Simulation summary

Calculations on an In atom (neighbours O at 2.07, 2.11 and 2.12 Å; nearest metal Ga at 2.96 Å; 1.72 Å from the defect) with the most spin in its sphere at an O vacancy with one H 4.1 Å away (charge 0; as H on metal; the missing O was bonded to 1 In and 2 Ga; the metals nearest to the vacant site are In at 1.7 Å, Ga at 2.3 Å, Zn at 2.3 Å, Zn at 3.8 Å and Ga at 3.8 Å) in low-density non-crystalline InGaZnO4 (mass density 4.75 g/cm³) with LAK on r2SCAN geometries (remark: a learned potential made the glass; this form is never the stable one in HSE06) yield a net s spin on the atom (in its PAW sphere) of 0.179 electrons, a net p spin on the atom (in its PAW sphere) of 0.101 electrons and a net d spin on the atom (in its PAW sphere) of -0.005 electrons.
Calculations on an O atom (neighbours Zn at 1.95 Å (which has 4 O), Zn at 2.00 Å (4 O), Zn at 2.11 Å (4 O), In at 2.52 Å (4 O); 4.33 Å from the defect) at an O vacancy holding one H (charge 0; as H on metal; the missing O was bonded to 1 In, 1 Ga and 2 Zn; nearest metals Ga at 1.9 Å, Zn at 2.0 Å, Zn at 2.3 Å, In at 2.8 Å and Ga at 3.6 Å) in a-InGaZnO (In:Ga:Zn = 1:3:6) with LAK on r2SCAN geometries (remark: a learned potential made the glass; it may ionize in a larger cell; this form is never the stable one in HSE06) yield a net s spin on the atom (in its PAW sphere) of 0.016 electrons and a net p spin on the atom (in its PAW sphere) of 0.079 electrons.
Calculations on an H atom (neighbours Zn at 1.80 Å (which has 3 O), In at 1.87 Å (5 O), In at 2.38 Å (4 O); nearest O at 2.63 and 2.75 Å) at an O vacancy holding one H (charge 0; as H on metal; the missing O was bonded to 3 In and 1 Zn; nearest metals Zn at 1.9 Å, In at 2.0 Å, In at 2.3 Å, In at 2.6 Å and Zn at 3.7 Å) in a-InGaZnO (In:Ga:Zn = 1:1:2) with LAK on r2SCAN geometries (remark: a learned potential made the glass; it may ionize in a larger cell; this form is never the stable one in HSE06) yield a net s spin on the atom (in its PAW sphere) of 0.014 electrons.
With HSE06 on r2SCAN geometries, we obtain for an H atom (neighbours Ga at 1.56 Å (which has 2 O), Ga at 1.96 Å (4 O); nearest O at 2.30 and 2.50 Å) at an O vacancy with one H 2.5 Å away (charge 0; as H on metal; the missing O was bonded to 1 Ga and 2 Zn; the metals nearest to the vacant site are Ga at 1.6 Å, Zn at 1.7 Å, Zn at 2.3 Å, Ga at 3.2 Å and Ga at 3.4 Å) in amorphous ternary oxide containing gallium and zinc in a mole ratio of 1 to 1 (remark: a learned potential made the glass; this form is never the stable one in HSE06) a net s spin on the atom (in its PAW sphere) of 0.039 electrons.
Calculations on an H atom (neighbours In at 1.77 Å (which has 4 O), In at 1.91 Å (5 O); nearest O at 2.34 and 2.67 Å) at an O vacancy with one H 3.4 Å away (charge 0; as H on metal; the missing O was bonded to 3 In and 1 Ga; the metals nearest to the vacant site are In at 1.6 Å, Ga at 2.2 Å, In at 2.3 Å, In at 3.3 Å and Ga at 3.6 Å) in amorphous In-Ga oxide (In:Ga = 1:1) with DFT-r2SCAN (remark: a learned potential made the glass; this form is never the stable one in HSE06) yield a net s spin on the atom (in its PAW sphere) of 0.004 electrons.
Calculations on a Ga atom (neighbours O at 1.84, 1.85, 1.86, 1.99 and 2.16 Å; nearest metal Zn at 2.98 Å; 4.64 Å from the defect) at an O vacancy (charge +1; the missing O was bonded to 3 Ga; nearest metals Ga at 1.6 Å, Ga at 2.1 Å, Ga at 2.2 Å, Ga at 3.1 Å and Zn at 3.3 Å) in amorphous ternary oxide containing gallium and zinc in a mole ratio of 2 to 1 with DFT-r2SCAN (remark: a learned potential made the glass; this form is never the stable one in HSE06) yield a net s spin on the atom (in its PAW sphere) of 0.002 electrons, a net p spin on the atom (in its PAW sphere) of 0.002 electrons and a net d spin on the atom (in its PAW sphere) of 0.001 electrons.
With HSE06 on r2SCAN geometries, we obtain for an In atom (neighbours O at 2.05, 2.06, 2.12, 2.22 and 2.22 Å; nearest metal Zn at 3.11 Å; 2.44 Å from the defect) at an O vacancy with one H 2.8 Å away (charge 0; as H on metal; the missing O was bonded to 2 In and 1 Ga; the metals nearest to the vacant site are Ga at 1.8 Å, Ga at 2.3 Å, In at 2.4 Å, Zn at 2.5 Å and In at 2.9 Å) in amorphous In-Ga-Zn oxide (In:Ga:Zn = 4:2:3) (remark: a learned potential made the glass; it may ionize in a larger cell; this form is never the stable one in HSE06) a net s spin on the atom (in its PAW sphere) of -0.001 electrons, a net p spin on the atom (in its PAW sphere) of 0.000 electrons and a net d spin on the atom (in its PAW sphere) of 0.001 electrons.
Calculations on an In atom (neighbours O at 2.10, 2.16, 2.19 and 2.20 Å; nearest metal In at 3.16 Å; 1.99 Å from the defect) with the most spin in its sphere at an O vacancy with one H 2.6 Å away (charge 0; as H on metal; the missing O was bonded to 3 In; the metals nearest to the vacant site are In at 2.0 Å, In at 2.1 Å, In at 2.3 Å, Zn at 3.3 Å and Zn at 3.3 Å) in amorphous In-Zn oxide (In:Zn = 5:1) with HSE06 on r2SCAN geometries (remark: a learned potential made the glass; it may ionize in a larger cell; this form is never the stable one in HSE06) yield a net s spin on the atom (in its PAW sphere) of 0.129 electrons, a net p spin on the atom (in its PAW sphere) of 0.069 electrons and a net d spin on the atom (in its PAW sphere) of 0.004 electrons.
With LAK on r2SCAN geometries, we obtain for a Zn atom (neighbours O at 1.92, 1.92 and 1.94 Å; H at 1.80 Å; nearest metal Ga at 2.80 Å; 1.8 Å from the defect) at an O vacancy holding one H (charge 0; as H on metal; the missing O was bonded to 1 Ga and 2 Zn; nearest metals Ga at 1.6 Å, Zn at 1.9 Å, Zn at 1.9 Å, Zn at 2.9 Å and Ga at 3.2 Å) in amorphous Ga-Zn oxide (Ga:Zn = 1:5) (remark: a learned potential made the glass; it may ionize in a larger cell; this form is never the stable one in HSE06) a net s spin on the atom (in its PAW sphere) of 0.010 electrons, a net p spin on the atom (in its PAW sphere) of 0.020 electrons and a net d spin on the atom (in its PAW sphere) of 0.009 electrons.
With LAK on r2SCAN geometries, we obtain for an In atom (neighbours O at 2.06, 2.08 and 2.08 Å; nearest metal Zn at 3.07 Å; 1.89 Å from the defect) with the most spin in its sphere at an O vacancy with one H 3.6 Å away (charge 0; as H on metal; the missing O was bonded to 2 In and 2 Zn; the metals nearest to the vacant site are In at 1.9 Å, In at 2.2 Å, Zn at 2.3 Å, Zn at 2.5 Å and In at 3.5 Å) in a-InGaZnO (In:Ga:Zn = 1:1:4) (remark: a learned potential made the glass; it may ionize in a larger cell; this form is never the stable one in HSE06) a net s spin on the atom (in its PAW sphere) of 0.081 electrons, a net p spin on the atom (in its PAW sphere) of 0.077 electrons and a net d spin on the atom (in its PAW sphere) of 0.008 electrons.
Calculations on a Zn atom (neighbours O at 1.88, 1.93 and 2.02 Å; nearest metal In at 2.79 Å; 2.87 Å from the defect) at an O vacancy holding one H (charge 0; as H on metal; the missing O was bonded to 2 In and 1 Zn; nearest metals Zn at 2.0 Å, In at 2.1 Å, In at 2.6 Å, Zn at 2.8 Å and Zn at 3.0 Å) in amorphous ternary oxide containing indium and zinc in a mole ratio of 1 to 5 with DFT-r2SCAN (remark: a learned potential made the glass; it may ionize in a larger cell; this form is never the stable one in HSE06) yield a net s spin on the atom (in its PAW sphere) of 0.045 electrons, a net p spin on the atom (in its PAW sphere) of 0.056 electrons and a net d spin on the atom (in its PAW sphere) of 0.010 electrons.
With HSE06 on r2SCAN geometries, we obtain for a Ga atom (neighbours O at 1.85, 1.85, 1.87, 2.02 and 2.35 Å; nearest metal Ga at 2.76 Å; 4.1 Å from the defect) at an O vacancy with one H 2.1 Å away (charge 0; as H on metal; the missing O was bonded to 3 Ga; the metals nearest to the vacant site are Ga at 1.7 Å, Ga at 2.2 Å, Ga at 2.4 Å, Ga at 3.2 Å and Ga at 3.4 Å) in amorphous In-Ga oxide (In:Ga = 1:5) (remark: a learned potential made the glass; this form is never the stable one in HSE06) a net s spin on the atom (in its PAW sphere) of 0.002 electrons, a net p spin on the atom (in its PAW sphere) of 0.002 electrons and a net d spin on the atom (in its PAW sphere) of 0.000 electrons.